First-principles data

Compound & Functional & Remark & Result \\
\hline
interface between Mg₃Nb and amorphous SiO₂ & r2SCAN & a learned potential made the glass & effective work function 3.396 eV; electrode work function (WF) after interface cleavage 3.308 eV \\
Nb3Rh on amorphous ZrO2 & r2SCAN & a learned potential made the glass; this method failed a lab check: effective work function on HfO₂ & effective work function 3.989 eV \\
interface between Zn₃Ni and amorphous ZrO₂ & r2SCAN & a learned potential made the glass; this method failed a lab check: effective work function on HfO₂ & effective work function 3.886 eV \\
interface between CoIn and amorphous ZrO₂ & r2SCAN & a learned potential made the glass; this method failed a lab check: effective work function on HfO₂ & effective work function 4.019 eV \\
interface between crystalline Zr₃HfN₄ and amorphous HfO₂, with 7 O/nm² at the interface & r2SCAN & a learned potential made the glass; this method failed its lab check & effective work function 4.655 eV \\
interface between largely disordered Tl₃Mo and amorphous HfO₂, with 2 O/nm² at the interface & r2SCAN & a learned potential made the glass; this method failed its lab check & effective work function 4.381 eV \\
interface between Pt₃Mg and amorphous Al₂O₃ & r2SCAN & a learned potential made the glass; this method failed a lab check: effective work function on HfO₂ & effective work function 4.457 eV \\
interface between largely disordered NbTl and amorphous Al₂O₃ & r2SCAN & a learned potential made the glass; this method failed its lab check & effective work function 3.881 eV \\
Cu3Co on amorphous HfO2 & r2SCAN & a learned potential made the glass; this method failed a lab check: effective work function on HfO₂ & effective work function 3.999 eV \\
crystalline ZrC on amorphous ZrO2 & r2SCAN & a learned potential made the glass; this method failed its lab check & effective work function 4.650 eV \\
interface between PbRu and amorphous HfO₂ & r2SCAN & a learned potential made the glass; this method failed a lab check: effective work function on HfO₂ & effective work function 4.041 eV \\
interface between crystalline Mo₃ZrN₄ and amorphous Al₂O₃, with 4.5 O/nm² at the interface & r2SCAN & a learned potential made the glass; this method failed its lab check & effective work function 5.490 eV \\
crystalline TiC on amorphous Al2O3 with 7 O/nm² between them & r2SCAN & a learned potential made the glass; this method failed its lab check & effective work function 3.998 eV \\
crystalline Ir3Zr on amorphous ZrO2 with 7 O/nm² between them & r2SCAN & a learned potential made the glass; this method failed its lab check & effective work function 4.742 eV \\
interface between Ni₃Cu and amorphous HfO₂ & r2SCAN & a learned potential made the glass; this method failed a lab check: effective work function on HfO₂ & effective work function 4.249 eV \\
interface between ReSi₃ and amorphous ZrO₂ & r2SCAN & a learned potential made the glass; this method failed a lab check: effective work function on HfO₂ & effective work function 3.831 eV \\
crystalline MoTiC2 on amorphous HfSiO4 with 7 O/nm² between them & r2SCAN & a learned potential made the glass; this method failed its lab check & effective work function 4.686 eV \\
interface between NbRu and amorphous HfO₂ & r2SCAN & a learned potential made the glass; this method failed a lab check: effective work function on HfO₂ & effective work function 3.907 eV \\
interface between Rh₃Sn and amorphous SiO₂ & r2SCAN & a learned potential made the glass & effective work function 4.483 eV; electrode work function (WF) after interface cleavage 4.521 eV; unrelaxed W_ad 0.227 J/m^2 \\
interface between largely disordered AgHf and amorphous ZrO₂, with 4.5 O/nm² at the interface & r2SCAN & a learned potential made the glass; this method failed its lab check & effective work function 3.702 eV \\
interface between Cu₃Mn and amorphous HfO₂ & r2SCAN & a learned potential made the glass; this method failed a lab check: effective work function on HfO₂ & effective work function 3.898 eV \\
crystalline Mo3VN4 on amorphous Al2O3 & r2SCAN & a learned potential made the glass; this method failed its lab check & effective work function 3.636 eV \\
interface between crystalline TiWN₂ and amorphous ZrO₂, with 7 O/nm² at the interface & r2SCAN & a learned potential made the glass; this method failed its lab check & effective work function 5.260 eV \\
interface between La₃Pt and amorphous SiO₂ & r2SCAN & a learned potential made the glass & effective work function 3.026 eV; electrode work function (WF) after interface cleavage 2.595 eV \\